[r2SCAN+rVV10] Ba5Sb3O in I4/mcm, tetragonal: in-plane (ab) hole effective mass = 0.85 m0, mh* along c = 17 m0
[r2SCAN] BaAg7Zn5 in Imm2, orthorhombic: D(EF) = 0.34 per eV per atom